Simulation summary

According to LAK on r2SCAN geometries, an O atom (bonded to 3 In; to 3 In and 1 Zn without the defect; 3.92 Å from the defect) at an O vacancy holding two H (charge 0; as two H on metals; the missing O was bonded to 1 In, 1 Ga and 2 Zn; nearest metals Ga at 1.9 Å, Zn at 2.1 Å, Zn at 3.1 Å, In at 3.3 Å and In at 3.4 Å) in amorphous phase of InGaZnO4 (270 K/ps quench) (remark: such values missed their lab check; a learned potential made the glass; includes a lasting rearrangement of the glass) has a ¹⁷O quadrupole coupling constant (C_Q) of 4.38 MHz. At the HSE06 on r2SCAN geometries level, an O atom (bonded to 3 In and 1 Ga at 1.87 to 2.45 Å) in In-Ga-O in the amorphous phase (In:Ga at. ratio 3:1) (defect-free quenched configuration #2) (remark: such values missed their lab check; a learned potential made the glass) shows a ¹⁷O quadrupole coupling constant (C_Q) of 2.67 MHz. According to DFT (r2SCAN), an O atom (bonded to 4 Zn; 3.54 Å from the defect) at an O vacancy holding one H (charge +1; as H on metal; the missing O was bonded to 2 In and 2 Zn; nearest metals Zn at 1.9 Å, In at 2.1 Å, In at 2.3 Å, Zn at 2.9 Å and Zn at 3.5 Å) in In-Zn-O in the amorphous phase (In:Zn at. ratio 1:2) (remark: such values missed their lab check; a learned potential made the glass; the sign means little, as η is near 1) has a ¹⁷O quadrupole coupling constant (C_Q) of -0.84 MHz and an asymmetry ηQ of the quadrupole coupling tensor of 0.91. According to LAK on r2SCAN geometries, an O atom (bonded to 3 Zn; 3.20 Å from the defect) at an O vacancy holding one H (charge +1; as H on metal; the missing O was bonded to 1 In and 3 Zn; nearest metals Zn at 1.7 Å, Zn at 1.9 Å, In at 2.2 Å, Zn at 2.5 Å and Ga at 3.6 Å) in non-crystalline In–Ga–Zn oxide with [In]:[Ga]:[Zn] = 1:1:4 (remark: such values missed their lab check; a learned potential made the glass) has a ¹⁷O quadrupole coupling constant (C_Q) of 4.08 MHz.